Calculated properties

Calculations on Cu2SiS3 (Imm2) with DFT (r2SCAN) yield a hole effective mass along a of 0.41 m_e, a c-axis hole mass m_h,c of 1.6 m_e and a b-axis hole effective mass of 12 m_e. With r2SCAN+rVV10, we obtain for BiAs3Se6 (P21/m) an electron density-of-states effective mass of 0.63 m_e, an effective density of states in the conduction band at room temperature of 1.2e+19 cm^-3, a splitting between the lowest and second-lowest conduction bands of 0.13 eV, a hole effective mass of 0.74 m_e, a valence-band density-of-states effective mass of 1.6 m_e and an effective DOS N_v (T = 300 K) of 5.2e+19 cm^-3.